ilmenite-type MnSnO3 in R-3 was studied in GGA-PBE, where its largest spin moment on one atom equals 4.052 μB.
Within PBE0, the point defect Pb_Al in ordered Al₀.₅In₁.₅S₃ in R3, No. 146 (1 in 4) is found to have a calculated gap between filled and empty levels of 0.722 eV, a net spin moment of the cell of 1 μB and a largest spin moment on one atom of 0.153 μB.
Within MACE-MPA-0 (machine-learned potential), SrCaC₂H₄O₆Cl₂ in Cm, No. 8 is found to have a bulk modulus of 32 GPa.
the W₃Ge₂Si₄(0 1 0) surface in C2/m, No. 12 (9.1 Å film) was studied in GGA-PBE, where its density of states within about 0.2 eV of the Fermi level equals 0.538 states/eV per atom.
Within r²SCAN, the neutral point defect V_Mo in a sheet of molybdenum(IV) sulfide (36-atom cell) is found to have a height between the outermost atoms of 3.149 Å, a mean outward shift of the defect site's first shell of neighbours of 0.086 Å and a largest shift of a host atom of 0.098 Å.
Within LAK, a 2D form of MoAsF in R3m, No. 160 (3 layers) is found to have a calculated band gap of 0.9 eV.
Within bond-order (force field), the (11-20) surface of wurtzite GaAs in P63mc (10.0 Å film) is found to have a surface energy of 1.1 J/m2. When GaAs (F-43m) is measured, the surface energy is 0.73 J/m² (single crystal, (110) face, indentation bend fracture).
Within r²SCAN, the (112̄0) surface plane of gallium aluminum oxide GaAlO₃ in R3̄, No. 148 (4.9 Å film) is found to have a surface energy of 1.9 J/m2.
Ga₃PAs₂ in P6₃mc, No. 186 was studied in GGA-PBEsol, where its lattice constant a equals 3.936 Å, its lattice constant c equals 19.47 Å, its density equals 4.958 g/cm³, its mean distance to the nearest neighbour equals 2.401 Å and its shortest distance between two atoms equals 2.366 Å.
A 2D form of MgP₂SnS₆ in C2, No. 5 (1 layer) was studied in r²SCAN+rVV10, where its electron affinity equals 3.7 eV.
The point defect Mo_Hf (site 5 of 5) in Hf₇TiC₄N₄ in Pmm2, No. 25 (1 in 14) was studied in GGA-PBE, where its lattice constant a equals 3.227 Å, its lattice constant b equals 9.044 Å, its lattice constant c equals 6.452 Å, its mean distance from the doped site to its 6 nearest neighbours equals 2.282 Å and its change in volume per atom equals -1.000 %.
A 2D form of BiSbTe₃ in R3m, No. 160 (1 layer) was studied in HSE06@PBE (remark: doubtful), where its ionization energy equals 5.2 eV.
The point defect Zn_Al (site 3 of 4) in TiMoAl₄ intermetallic in Amm2, No. 38 (1 in 24) was studied in r²SCAN, where its lattice constant a equals 3.997 Å, its lattice constant b equals 3.826 Å, its lattice constant c equals 11.96 Å, its mean distance from the doped site to its 12 nearest neighbours equals 2.800 Å and its change in volume per atom equals -0.250 %.
The (10-10) surface of ScInGa2O6 in P-3m1 (8.6 Å film) was studied in GGA-PBEsol, where its ionization energy equals 6.4 eV.
Within SevenNet-l3i5 (machine-learned potential), the neutral point defect Oᵢ in WC-type niobium mononitride (36-atom cell, Nb-rich) is found to have a defect formation energy of 1.0 eV.
Within GGA-PBE, the neutral point defect Siᵢ in ordered Ge₀.₆₂₅Si₀.₃₇₅ in P3m1, No. 156 (32-atom cell) is found to have a largest shift of a host atom of 0.138 Å.
the Al₄GeO₈(0 0 1) surface in C2/m, No. 12 (22.7 Å film) was studied in GGA-PBEsol, where its ionization energy equals 6.7 eV.
Within r²SCAN, the (111) surface of Cu in Fm-3m (6.2 Å film) (remark: doubtful: it includes the strain energy of another functional's geometry) is found to have a surface energy of 1.6 J/m2. Measurements on Cu (Fm-3m) find a mean surface energy of 1.67 J/m² (near melting point).
Within HSE, the (0 1 0) surface plane of scandium copper indium oxide ScCu₂InO₄ in C2/m, No. 12 (6.4 Å film) is found to have a calculated smallest direct gap of 2.127 eV.
The (0 1 0) surface plane of AuCu₃Sn₄ intermetallic in C2/m, No. 12 (4.2 Å film) was studied in PET-OMat-S (machine-learned potential), where its surface energy equals 0.7 J/m2.
The point defect Ge_Al in alpha-lithium metaaluminate in R3̄m, No. 166 (under +1% of biaxial strain in the (0001) plane ({111} on the underlying cubic axes), 1 in 13) was studied in HSE06@PBE, where its calculated widest gap near the Fermi level equals 4.433 eV, its calculated gap between filled and empty levels equals 1.368 eV, its net spin moment of the cell equals 1 μB and its largest spin moment on one atom equals 0.273 μB.
Within PBE+SOC, a 2D form of BiSc₃Se₂Te₃S (remark: doubtful: it includes the strain energy of another functional's geometry) is found to have an energy of formation of -1.1 eV/atom.
A neutral N vacancy (next to 3 Si) in Ge3Si3N8 in R3 (28-atom cell) was studied in PBE+D3(BJ), where its net spin moment of the cell equals 1 μB and its largest spin moment on one atom equals 0.256 μB.
Within r²SCAN+rVV10, the (001) surface of bcc Fe in Im-3m (4.2 Å film) is found to have a net moment of 3.0 μB/atom.